HSE06 on r²SCAN geometries run on low-density amorphous structure of InGaZnO4 at 5.24 grams per cubic centimetre, O atom (bonded to 3 Ga; 2.84 Å from the defect) at interstitial H (charge -1; as H on metal; nearest metals Ga at 1.6 Å, Zn at 1.7 Å, In at 3.3 Å, Ga at 3.4 Å and In at 3.4 Å) (remark: such values missed their lab check; a learned potential made the glass; usually not the lowest form at this charge) finished: ¹⁷O quadrupolar coupling constant C_Q = 5.57 MHz